DFT results

Task: estimate the r²SCAN result for B9Cd2N9 [P-6].
Answer: least plasma energy over polarisations 0.01 eV, ratio of the second-greatest to the greatest of the three principal plasma energies 1, share of sunlight that a flat surface absorbs 62 %, transmittance of daylight through a film 10 nm thick 70 %, plasmonic quality −ε1/ε2 at 633 nm 0.00 and reflectance at 633 nm 26 %

Task: estimate the r2SCAN+U result for Ge7Mn6O30Ti5 [P-1].
Answer: density 4.79 g/cm³ and energy above competing phases 27 meV/atom

Q: What does r2SCANh give for Ge2NiO7Si [P1] (remark: the magnetic order is undecided)?
A: The magnetic moment is 0.00 μB per atom.

Task: estimate the r2SCAN+rVV10 result for the (10-11) surface of Ir2Si3Te3 [R-3] (remark: may be polar).
Answer: surface energy 1.13 J/m²

Q: What does r²SCAN give for HgO3Sb [P41212]?
A: The magnetic moment is 0.00 μB per atom.

Task: estimate the r²SCAN result for BHoO3 [R-3c].
Answer: lattice thermal conductivity along a at 300 K by the Boltzmann equation in r2SCAN 5.55 W/(m K), lattice thermal conductivity along b at 300 K by the Boltzmann equation in r2SCAN 5.55 W/(m K), lattice thermal conductivity along c at 300 K by the Boltzmann equation in r2SCAN 5.69 W/(m K), free path beyond which half of the heat is carried at 300 K by the Boltzmann equation in r2SCAN 20.8 nm, mean lattice thermal conductivity with one isotope of each element at 300 K by the Boltzmann equation in r2SCAN 5.71 W/(m K) and share of the heat-carrying phonons' scattering that is by four-phonon collisions at 300 K by the Boltzmann equation in r2SCAN 7.0 %

Q: What does r²SCAN give for Si3Y [I4/mmm]?
A: The spread of the superconducting gap over the Fermi surface in r2SCAN, with any correction for spin-orbit coupling is 24 %, the London penetration depth without defects in r2SCAN, with any correction for spin-orbit coupling is 60 nm, the coherence length without defects in r2SCAN, with any correction for spin-orbit coupling is 139 nm, the product of λ and the phonons' mean square energy in r2SCAN, with any correction for spin-orbit coupling is 366 meV² and the logarithmic mean energy of the phonons that couple in r2SCAN, with any correction for spin-orbit coupling is 19.8 meV.

Task: estimate the r²SCAN result for Na3MgP [P4/nmm].
Answer: shear modulus 11 GPa and Young's modulus 27 GPa

Q: What does G0W0 with spin-orbit coupling give for HfPbS3 [R3c]?
A: The computed band gap is 2.05 eV.

Q: What does r2SCAN with independent particles and HSE06's gap, at long wavelengths give for ZnGa4Se5 [P-3m1]?
A: The long-wave birefringence by independent particles is 0.005 and the long-wave refractive index by independent particles is 2.68.

Task: estimate the r²SCAN result for N2ScZr [R-3m].
Answer: logarithmic mean energy of the phonons that couple in r2SCAN 39.4 meV, London penetration depth without defects in r2SCAN 37 nm, coherence length without defects in r2SCAN 251 nm, spread of the superconducting gap over the Fermi surface in r2SCAN 37 % and product of λ and the phonons' mean square energy in r2SCAN 1088 meV²

Task: estimate the a photodiode's simulation (drift-diffusion, with HSE06's gap and AMSET on r2SCAN's bands) result for Sn3O4 [P21/c].
Answer: bandwidth-efficiency product 0.00 GHz and quantum efficiency at 580 nm 0.00 %

Task: estimate the r²SCAN result for BiIrS [P213].
Answer: magnetic moment 0.00 μB per atom

Q: What does r²SCAN give for HfRuTe [F-43m]?
A: The volume is 20.5 Å³ per atom.

Q: What does r²SCAN give for B6MoOsRe [Ama2] (element: B)?
A: The mean screening shift of B 1s is -0.05 eV.

Task: estimate the r²SCAN result for MgN3Zr2 [P-3m1].
Answer: formation energy -1.71 eV per atom

Task: estimate the r²SCAN result for Br3CdITeZn2 [P3m1].
Answer: formation energy -0.73 eV per atom

Task: estimate the Ziman's formula (on r2SCAN's electron-phonon coupling, with PBEsol's spin-orbit correction) result for WMo2Tc3Al [P4/mmm] (spin-orbit: if heavy).
Answer: rise of the phonon-limited resistivity with temperature at 300 K in r2SCAN, with any correction for spin-orbit coupling 0.378 % per K

Task: estimate the r²SCAN result for Pt16S15Sn16 [R3].
Answer: computed band gap 0.49 eV

Task: estimate the Boltzmann equation in r2SCAN+rVV10 result for NiGa2S4 [P-3m1].
Answer: share of the lattice thermal conductivity that is tunnelling between modes at 300 K by the Boltzmann equation in r2SCAN 0.00 % and mean width of the phonons, as a share of their frequency, in r2SCAN with dispersion forces at 300 K 0.8 %

Task: estimate the r²SCAN result for Hf7Ni3 [P63mc].
Answer: width of the hyperbolic range of photon energy 0.00 eV, chroma C* 4, lightness L* 79, redness a* 2, yellowness b* 3 and least plasma energy over polarisations 1.58 eV

Task: estimate the r2SCAN+rVV10 result for InMoTe3 [Pm].
Answer: formation energy -0.28 eV per atom

Q: What does r²SCAN give for Ba2Hf7O16 [R-3]?
A: The lattice thermal conductivity along a at 300 K by the Boltzmann equation in r2SCAN is 3.89 W/(m K), the lattice thermal conductivity along b at 300 K by the Boltzmann equation in r2SCAN is 3.89 W/(m K), the lattice thermal conductivity along c at 300 K by the Boltzmann equation in r2SCAN is 6.12 W/(m K), the free path beyond which half of the heat is carried at 300 K by the Boltzmann equation in r2SCAN is 28.1 nm, the mean lattice thermal conductivity with one isotope of each element at 300 K by the Boltzmann equation in r2SCAN is 4.64 W/(m K) and the share of the heat-carrying phonons' scattering that is by four-phonon collisions at 300 K by the Boltzmann equation in r2SCAN is 8.0 %.

Task: estimate the HSE06+D3 result for S3Sb2Sn2Te2 [P-3m1].
Answer: density 5.96 g/cm³ and energy above competing phases 46 meV/atom

Q: What does r²SCAN give for CuPd2Sn [P4/mmm]?
A: The shear modulus is 49 GPa and the Young's modulus is 134 GPa.

Task: estimate the r²SCAN result for AlF3 [Cmcm].
Answer: electronic permittivity by r2SCAN 1.80

Q: What does r²SCAN give for K3LiTe [P-6m2]?
A: The formation energy is -0.70 eV per atom.

Task: estimate the r²SCAN result for Cu4In2Sn [Cmcm].
Answer: magnetic moment 0.00 μB per atom

Q: What does r²SCAN give for Ga6TeSe4S4 [Pmmn]?
A: The electronic permittivity by r2SCAN is 6.12.

Q: What does Meep, on r2SCAN give for WAlB [Cmcm] (gap: HSE06, wavelength: 365, period: 100, width: 30, height: 180)?
A: The wire-grid extinction ratio at 365 nm is 62.5 dB and the wire-grid transmittance at 365 nm is 51 %.

Q: What does r²SCAN give for scandium tantalate [P-421m]?
A: The magnetic moment is 0.00 μB per atom.

Task: estimate the r²SCAN result for the (110) surface of LuHf3Be4Ge4 [Fmm2].
Answer: surface energy 1.79 J/m²